| crystal | case | functional | calculated band gap [eV] | observed |
|---|---|---|---|---|
| zincblende AlAs | under uniaxial strain of -2% in the [111] direction | GW (G₀W₀@PBE) | 1.93 | unstrained AlAs (F-43m): band gap 2.15 eV (300 K) |